First-principles data

4H-silicon carbide, Fe in an interstitial position, 4H phase, charge q = 0, 2 unpaired spins
functional: HSE06 (partly with r2SCAN force constants) + T-matrix
remark: not checked against measurements; leaves out scattering by the defect's spin or reorientation; from a small supercell, whose images affect the defect strongly
frequency of resonant phonon scattering: 2.8 THz